DFT results

(100)-oriented CaPd$_{4}$Bi$_{2}$ surface (P4$_{2}$/mnm), film thickness 12.0 Å
functional: r2SCAN
density of states within about 0.2 eV of the Fermi level: 0.591 states/eV per atom

In2BiSe4 (Imma), Sb substituting for Se (next to 1 Bi and 3 In), 1 in 16
functional: TM
density of states within about 0.4 eV of the Fermi level: 0.221 states/eV per atom

Rb$_{2}$TlInI$_{4}$ (P2/m), substitutional Te impurity at the I site (TeI) (next to 2 In, 3 Rb and 1 Tl), substituted fraction x = 1/16
functional: HSE06
calculated widest gap near the Fermi level: 2.043 eV
calculated gap between filled and empty levels: 0.569 eV
net spin moment of the cell: 1 μB
largest spin moment on one atom: 0.292 μB

(10$\bar{1}$0)-oriented Pd$_{5}$Sn surface (R32), film thickness 6.9 Å
functional: HSE12s
remark: doubtful: it includes the strain energy of another functional's geometry
surface energy: 1.4 J/m2

CuGeO3, Cr substituting for Cu in a sheet, 1 in 6
functional: HSE06
remark: doubtful
ionization energy: 5.4 eV

9M-BaIrO$_{3}$, substitutional Au impurity at the Ir site (AuIr) (site 4 of 4), substituted fraction x = 1/6
functional: HSE06
net spin moment of the cell: 4 μB
largest spin moment on one atom: 0.778 μB

Ca$_{2}$PtZn$_{3}$Ga$_{4}$ (P$\bar{4}$m2), neutral Ga-on-Ca antisite defect (GaCa), 30-atom supercell
functional: PBEsol
density of states within about 0.4 eV of the Fermi level: 0.410 states/eV per atom

Hf$_{6}$GaSb$_{2}$ (P$\bar{6}$2m)
functional: r2SCAN
lattice constant a: 7.516 Å
lattice constant c: 3.879 Å
density: 12.11 g/cm³
mean distance to the nearest neighbour: 2.832 Å
mean distance from Hf to its 11 nearest neighbours: 3.115 Å